Simulation summary

Formula & Symmetry & System & Theory & Remark & Work function [eV] \\
\hline
Pt4Ca3Si2(010) surface & No. 12 & thickness t = 8.5 Å & hybrid DFT (HSE06) & - & 3.6 \\
Rh2Pt & I4/mmm & (100) surface, 6.8 Å film & DFT (r2SCAN) & - & 4.7 \\
Al2CoIr(110) surface & No. 123 & thickness t = 4.1 Å & DFT (PBEsol) & - & 4.9 \\
TiZrTaSe6 & R3 & sheet, 2 layers & r2SCAN+rVV10 & - & 5.2 \\
Cu2Ba3O5 & - & (010) slab, film thickness ~8 Å, plane indexed on the ordered lattice, Pb replacing the outermost Ba atoms & DFT (PBEsol) & - & 3.7 \\
Ag8Rh(001) surface & No. 139 & thickness t = 6.1 Å & vdW-DF-C09 & - & 4.4 \\
CoAg2Cu2 & I4/mmm & (101) surface, 8.1 Å film & DFT (r2SCAN) & - & 4.3 \\
RhNb4Ta3(110) surface & No. 123 & thickness t = 11.5 Å & HISS & - & 4.6 \\
Pd5Ag2 & C2/c & (100) surface, 12.3 Å film & HISS & - & 5.0 \\
Cu2Pd3Mg & - & (10-10) slab, slab thickness ca. 7 Å, Miller indices {211} in the underlying cubic lattice, Ni substitution at the outermost Cu positions & hybrid DFT (HSE06) & doubtful & 4.6 \\
Al2Cu4Sr3(110) surface & No. 12 & thickness t = 8.0 Å & DFT (r2SCAN) & - & 2.8 \\
Ta4HfSi3(101) surface & No. 140 & thickness t = 9.0 Å & r2SCAN+SOC & - & 4.1 \\
Sn2InPdBa(100) surface & No. 107 & thickness t = 7.3 Å & DFT (r2SCAN) & - & 3.7 \\
Ga2Ni5Si(100) surface & No. 139 & thickness t = 7.3 Å & DFT (r2SCAN) & - & 4.8 \\
Mn2Zn5 & C2/c & (110) surface, 8.6 Å film & r2SCAN+rVV10 & not the ground state & 4.4 \\
MnTa3(110) surface & No. 123 & thickness t = 6.6 Å & BEEF-vdW & - & 4.8 \\
Ga4CuAg(101) surface & No. 123 & thickness t = 6.8 Å & DFT (r2SCAN) & doubtful: the cells may differ in a second way, such as a distortion that only some of them made, so their differences needn't come from the stated change & 4.3 \\
CaMg3Cu3 & P63/m & (0001) surface, 4.2 Å film & HSE03 & - & 2.8 \\
Fe2CoNi3 & P-3m1 & (11-20) surface, 7.4 Å film & DFT (r2SCAN) & - & 4.2 \\
ScNiAl & P-62m & (10-10) surface, 17.7 Å film & DFT (r2SCAN) & - & 3.6 \\
Sn2In & - & (001) slab, t ≈ 7 Å, outermost Sn atoms replaced with Si & vdW-DF3-opt1 & doubtful & 4.7 \\
Hf3Te2 & No. 139 & freestanding sheet, thickness of 3 layers & DFT (LDA) & - & 4.2 \\
InNb5(101) surface & No. 123 & thickness t = 9.6 Å & DFT (PBEsol) & - & 3.7 \\
Ni3CoFe(100) surface & No. 107 & thickness t = 7.4 Å & hybrid DFT (HSE06) & doubtful & 4.1 \\
SnZrSe4 & - & freestanding sheet & DFT (PBEsol) & - & 5.9 \\
Al2La8Ge(001) surface & No. 12 & thickness t = 13.4 Å & HISS & - & 2.7 \\
Au3Ag4 & - & (001) film, about 12 Å thick, with Pd for the outermost Ag & DFT (r2SCAN) & - & 4.8 \\
InZnZr2 & - & (100) slab, film thickness ca. 11 Å, Miller indices {110} in the underlying tetragonal lattice, Sn substitution at the outermost In positions & HSE03 & - & 3.9 \\
Zr3Se4Te2 & - & S replacing Te (S_Te) in a sheet, x_S = 25% & DFT (PBEsol) & - & 5.1 \\
HfZrAsP & P-3m1 & (11-20) surface, 3.7 Å film & rev-vdW-DF2 & - & 5.0 \\
GaRu3Ti2(101) surface & No. 123 & thickness t = 11.5 Å & DFT (r2SCAN) & - & 3.7 \\
ScNi2Ge2 & I4/mmm & (100) surface, 5.8 Å film & DFT (r2SCAN) & - & 4.4 \\